Simulation summary

Hf-Ru-Ir-In compound HfRuIrIn (F$\bar{4}$3m, no. 216) | r²SCAN | volume-normalized absorption cross section of a small nanosphere in water (400–700 nm): 10 μm²/μm³ | volume-normalized absorption cross section of a small nanosphere in water (700–1350 nm): 2.9 μm²/μm³
LiSr2Pt4Ge3 (P-4m2) | r²SCAN | volume-normalized absorption cross section of a small nanosphere in water (400–700 nm): 25 μm²/μm³ | volume-normalized absorption cross section of a small nanosphere in water (700–1350 nm): 7.9 μm²/μm³